First-principles data

Within r2SCAN molecular dynamics, the recoil ejection of SiH from the surface of initially bare Si(100), with buckled dimers (p(2×2)), then modified (added H: 3.4 per nm²) (kick along the outward normal to the group SiH as a whole, which has 3 Si-Si bonds to the surface and whose Si lies 1.39 Å below the highest atom, 1.18 nm² cell at 0 K, one trajectory after a recoil of 9.649 eV) is found to have a kinetic energy of the SiH along the normal (at 6.85 fs) of 8.58 eV, a kinetic energy of the SiH along the normal (at 14.2 fs) of 6.36 eV, a kinetic energy of the SiH along the normal (at 22.88 fs) of 4.14 eV, a kinetic energy of the SiH along the normal (at 32.7 fs) of 2.92 eV, a kinetic energy of the SiH along the normal (at 44.52 fs) of 2.17 eV and a kinetic energy of the SiH along the normal (at 59.79 fs) of 1.49 eV.